- Cu2CoI4 [P-42m], transition: Néel: r²SCAN+U+rVV10 fit to orders, Monte Carlo T_N (fit to magnetic configurations) 9 K